Ta9Nb2 (C2/m) by PBEsol -> theoretical bandgap 0.00 eV
In2AgAu3Sn3 (P3m1) by OFR2 -> theoretical bandgap 0.00 eV
InScCl6 (C2) by r²SCAN -> theoretical bandgap 3.95 eV
Zr3Pt2S7Se3 (P3m1) by HSE06+D3(BJ) -> theoretical bandgap 0.60 eV